Calculated properties

Calculations on HfSSe in P2/m, no. 10 (+3% biaxial strain in the (100) plane) with PBE+D3(BJ) yield a mean in-plane stress σ∥ (positive = tensile) of 4.140 GPa.
Calculations on hexagonal CdTe (-0.5% biaxial strain in the (0001) plane) with Stillinger-Weber (force field) yield an E(ε) − E(0) of 0.435 meV per atom and a mean in-plane stress σ∥ (positive = tensile) of -0.412 GPa.